Calculated properties

## amorphous InGaZnO4, Zn atom (with a share of the trapped electrons; neighbours O at 1.99, 1.99 and 2.17 Å; nearest metal Ga at 2.43 Å; 4.09 Å from the defect) at interstitial H (charge -1; as a hydroxyl; nearest metals In at 2.5 Å, Ga at 2.6 Å, Ga at 2.7 Å, In at 2.8 Å and Ga at 2.9 Å)
DFT-r2SCAN results
remark: a learned potential made the glass; metals trap two of the electrons, and in HSE06 such forms are almost never as stable as charge +1
gain ΔN$_s$ in sphere-integrated s-state occupation, referenced to the same atom in the defect-free system: 0.07